First-principles data

Within PBEsol, the trigonal Ga3BN3P (11-20) surface in P3m1, trigonal (4.8 Å slab) is found to have an electron affinity of 4.35 eV.
Within r2SCAN, the tetragonal Ag2HgI4 (101) surface in I-42m, tetragonal (5.7 Å slab) is found to have an electron affinity of 3.87 eV.
Within HSE06, the (001) surface of AlP in P42/mnm (15.6 Å film) is found to have an electron affinity of 3.57 eV.
Within PBEsol+U, the high-pressure UO3 (100) surface (10.4 Å slab) is found to have an electron affinity of 4.43 eV.
Within r2SCAN, the (100) surface of Cd3Zn2S3Te2 in I-4m2 (4.2 Å film) is found to have an electron affinity of 3.46 eV.
the orthorhombic CuHgSI (100) surface in Pna21, orthorhombic (10.6 Å slab) was studied in LDA, where its electron affinity equals 4.33 eV.
Within optB88-vdW, a 2D sheet of rhombohedral SbAt3 in R-3, rhombohedral (1-layer) is found to have an electron affinity of 4.26 eV.
the orthorhombic Ag2SnTe3 (100) surface in Cmc21, orthorhombic (13.5 Å slab) was studied in r2SCAN, where its electron affinity equals 4.31 eV.
Within SCAN, the hexagonal MgPbSSe (11-20) surface in P-6m2, hexagonal (8.0 Å slab) is found to have an electron affinity of 3.48 eV.
Within HSE06, the (010) surface of MgZnTe2 in Pna21 (13.3 Å film) is found to have an electron affinity of 3.01 eV.
Within PBEsol+D3(BJ), the tetragonal Sr4SbTe2Cl (100) surface in I4/mmm, tetragonal (6.5 Å slab) is found to have an electron affinity of 1.94 eV.
the double perovskite MgLa2ZrO6 (010) surface (8.6 Å slab) was studied in HISS+SOC, where its electron affinity equals 1.72 eV.
The (001) surface of SiGe in Fmmm (14.6 Å film, hydrogen-capped) was studied in HSE06, where its electron affinity equals 3.56 eV.
Within HSE06+D3(BJ), a sheet of TaFeTe2 in P3m1 (1 layer) (remark: doubtful: the cells may be in different spin or electronic states, so their differences needn't come from the stated change) is found to have an electron affinity of 4.01 eV.
Within HSE06, the (11-20) surface of LiAgC2 in P-6m2 (3.8 Å film) is found to have an electron affinity of 3.12 eV.
Within LDA, the orthorhombic HfSnGe2O8 (100) surface in Cmmm, orthorhombic (9.7 Å slab) is found to have an electron affinity of 7.14 eV.